## amorphous SiO2 film surface with an areal OH density of 4.1/nm², reaction Ru(PhEt)(Et-chd) → Ru(PhEt)* + Et-chd (Ru(PhEt)(Et-chd) = (1-ethyl-1,4-cyclohexadiene)(ethylbenzene)ruthenium) at a full inhibitor layer of bis(dimethylamino)dimethylsilane (bound by SiMe2(NMe2)2 + H* → SiC4H12N* + C2H7N; 2.1 per nm²), in-plane cell area 1.45 nm²
rev-vdW-DF2//r2SCAN+rVV10 results
remark: not checked against measurements; from a constrained structure, not a true saddle; one patch of a glass that a learned potential made; the slab has a lower form; the true top may be higher
transition-state energy (relative to the separated reactants): 2.40 eV
activation barrier (from the adsorbed state): 3.19 eV
shift of the transition-state energy by the inhibitor (inhibited less uninhibited surface, each at its best site): 1.99 eV